diamond cubic Si [Fd-3m], Au on Si's site, charge 0, spin 1/2, about C1 symmetry, nucleus: Si with 3 Si at 2.30 to 2.36 Å and 1 Au at 2.38 Å, 3.95 Å from the atom with the most spin
functional: HSE06
remark: not the lowest state that a search found; the ground state is unsure
net spin on the atom (in its Voronoi cell): 0.063 electrons
net s spin on the atom (in its PAW sphere): 0.002 electrons
net p spin on the atom (in its PAW sphere): 0.021 electrons
net d spin on the atom (in its PAW sphere): 0.003 electrons